{"compound": "Hf2Zr2NbS10", "space_group": "P3m1", "system": "neutral vacant hafnium site (site 1 of 2), 45-atom cell, from the pure elements", "method": "optB88-vdW", "remark": "doubtful: it includes the strain energy of another functional's geometry", "energy of formation [eV]": 7.78}
{"compound": "Y3C2", "space_group": "R-3m", "system": "(11-20) surface, 5.4 Å film", "method": "DFT-PBEsol", "density of electronic states g(E) within roughly 0.2 eV on either side of the Fermi level [states/eV per atom]": 0.437}
{"compound": "Bi2Sb4SeTe8", "space_group": "Cm", "system": "sheet, 2 layers", "method": "PBEsol+D3", "calculated Eg^dir [eV]": 0.539}
{"compound": "TiAl5", "space_group": "Cmmm", "system": "(100) surface, 7.9 Å film", "method": "DFT (LDA)", "work function [eV]": 4.52}
{"compound": "In5AlAs4Sb2", "space_group": "P3m1", "system": "neutral fluorine in an interstitial position, 36-atom cell, from the pure elements", "method": "DFT-PBEsol", "energy of formation [eV]": -2.45}
{"compound": "RbGaHf2O6", "space_group": "P4/mmm", "method": "HSEsol", "calculated largest energy gap near the Fermi level [eV]": 3.217, "calculated energy gap between occupied and unoccupied states [eV]": 3.217}
{"compound": "Si8C7Ge", "space_group": "F-43m", "system": "substitutional phosphorus impurity at the carbon site (site 2 of 2), 1 in 28", "method": "rVV10", "remark": "doubtful: it includes the strain energy of another functional's geometry", "substitution energy [eV]": 0.73}
{"compound": "Pt2S2SeTe", "space_group": "Cm", "system": "neutral copper in an interstitial position, 36-atom cell, from the pure elements", "method": "r²SCAN+rVV10", "energy of formation [eV]": 1.23}
{"compound": "In5Al2P4Sb3", "space_group": "Cm", "system": "neutral antimony-on-indium antisite defect (site 1 of 5), 42-atom cell, from the pure elements", "method": "PET-MAD-S 1.6 (machine-learned potential)", "energy of formation [eV]": 1.55}
{"compound": "WSTe", "space_group": "F-43m", "method": "SCAN+rVV10", "remark": "doubtful: it includes the strain energy of another functional's geometry", "formation enthalpy [eV per atom]": -0.39}
{"compound": "Ca3Sn", "space_group": "P6_3/mmc", "system": "(0001) surface, 11.1 Å film", "method": "DFT-r2SCAN", "mean nearest-neighbour distance [angstrom]": 3.364, "distance between the top and bottom atomic planes of the slab [angstrom]": 8.558, "shortest interatomic distance [angstrom]": 3.279}
{"compound": "Hf2Fe3Sn", "space_group": "P63/mmc", "system": "(10-10) surface, 13.1 Å film", "method": "DFT-PBEsol", "largest on-site spin moment [μB]": 2.310}